Computed values

- SiClI3 adsorbed on the Co/Si termination of CoSi2(110): rev-vdW-DF2 zero-point energy change on adsorption (ΔZPE) 0.01 eV, q_Bader(ads) 0.07 e, adsorption-induced work function shift Δφ for a surface area of 1.21 nm² per adsorbate -0.59 eV, ω_max of the adsorbate (harmonic) 526 cm-1
- AlH2(acac) adsorbed on Al/Cu-terminated η2-CuAl(001) (axes b < c < a), acac: acetylacetonate: rev-vdW-DF2 zero-point energy change on adsorption (ΔZPE) -0.01 eV, q_Bader(ads) -1.87 e, adsorption-induced work function shift Δφ for a surface area of 1.23 nm² per adsorbate 0.02 eV, ω_max of the adsorbate (harmonic) 3064 cm-1